With rev-vdW-DF2, we obtain for cyclo[CCHCHCHCH](ads) on Ir(211) a nearest surface Ir distance from adsorbate C of 1.99 angstrom, a longest C-C bond length in the adsorbate of 1.49 angstrom and a longest C–H bond in the adsorbed species of 1.10 angstrom.